interstitial H in amorphous SnO2 (charge +1, as a hydroxyl whose O is bonded to Sn at 2.18 Å, Sn at 2.43 Å, Sn at 2.48 Å, with the next O 1.95 Å from H) was studied in DFT (r2SCAN) (remark: a learned potential made the glass; this method's wavenumbers just missed their lab check), where its O-H stretching vibration wavenumber without anharmonic correction equals 3418 cm-1, its d_O-H equals 0.983 Å and its H Bader charge equals 0.62 e.